When IrTa on amorphous Al2O3 is calculated with r2SCAN (remark: a learned potential made the glass), the work function of the separated electrode is 4.091 eV and the work of separation with slabs frozen at the interface geometry is 2.840 J/m2.
We ran HSE06 on CoSi(001) on Si(001) (remark: an idealized interface; the same calculation in r2SCAN failed its lab check) and found that its n-type Schottky barrier height is 0.70 eV and its barrier height for hole injection from the contact is 0.45 eV.
When Ni₃Se₂(101̄1) on a GaSb(110) substrate is calculated with r²SCAN+rVV10, the minimum atom–atom distance between film and substrate is 2.47 Å and the interface dipole is 0.19 eV.
We ran r²SCAN+rVV10 on Im-3m Fe(100) on P63/m Si3N4(10-10) and found that its minimum atom–atom distance between film and substrate is 1.91 Å and its interface dipole is -2.18 eV.
We ran r²SCAN+rVV10 on Ti₉Se₂(010) on a CaSe(100) substrate and found that its minimum atom–atom distance between film and substrate is 2.76 Å and its interface dipole is 1.23 eV.
We ran r²SCAN+rVV10 with dielectric-dependent hybrid r²SCAN band edges on HgCdTe₂(100) [zincblende (110)] with a CdTe(110) overlayer, fit 2 (remark: not checked against measurements) and found that its valence band offset ΔE_v (positive if lower in HgCdTe₂) is -0.35 eV and its conduction band offset ΔE_c (positive if lower in HgCdTe₂) is 0.77 eV.
We ran r²SCAN+rVV10 with HSE06 band edges on InGaSb₂(100) [zincblende (110)] contacted by V₃B₂(100) (remark: this method failed a lab check: a barrier's change between two metals on one substrate) and found that its n-type Schottky barrier is -0.05 eV and its p-type Schottky barrier is 0.16 eV.
When monoclinic Al₂O₃(100) on an InGa₃N₄(010) [wurtzite (11-20)] substrate is calculated with r²SCAN+rVV10, the ideal work of separation is 0.78 J/m2, the minimum atom–atom distance between film and substrate is 2.03 Å and the interface dipole is 0.38 eV.
We ran r²SCAN+rVV10 on Cd(0001) on Si3N4(10−10) (β-silicon nitride structure) (remark: this method failed its lab check) and found that its ideal work of separation is 1.39 J/m2, its interfacial work of adhesion (bounded above by 2γ of the metal) is 0.92 J/m2 and its contact angle (CA) is 0 °.
We ran r2SCAN on H as an interstitial at the interface of ZrB2(0001) on GaN(0001) (2.85×10¹⁴ per cm²) (remark: a lone dopant may differ; an idealized interface; this method failed its lab check on Si and Ge) and found that its n-type SBH modulation by the interfacial dopant, relative to the undoped contact is -0.26 eV.
We ran r²SCAN+rVV10 with HSE06 band edges on SrZnO₂(001) contacted by Pt₃Te₄(0001) (remark: this method failed a lab check: a barrier's change between two metals on one substrate) and found that its n-type Schottky barrier is 1.94 eV and its p-type Schottky barrier is 1.92 eV.
When the Ni₅Ga₃/GaN(0001) metal-semiconductor junction is calculated with r2SCAN, the interfacial energy per unit area (γ_int) is 1.66 J/m2.